Calculated properties

## Y5Cu2Bi (space group I4/mcm)
r2SCAN results
heat of formation: -0.4 eV/atom

## YGeSbO6 (space group P312), temperature: 300
Boltzmann equation in PET-MAD, on a structure that the potential relaxed and DFT didn't results
orientationally averaged κph at T = 300 K from the BTE with MLIP force constants: 13.78 W/mK
largest principal value of the lattice thermal conductivity tensor at 300 K (machine learning interatomic potential, phonon BTE): 15.17 W/mK
smallest principal value of the MLIP-based BTE lattice thermal conductivity tensor at 300 K: 11.01 W/mK
κL,max/κL,min at 300 K (MLIP, BTE): 1.38
average lattice thermal conductivity without isotope scattering at 300 K from the Boltzmann transport equation with a machine-learned interatomic potential: 13.92 W/mK
MLIP-BTE average phonon linewidth normalized by frequency at 300 K: 0.96 %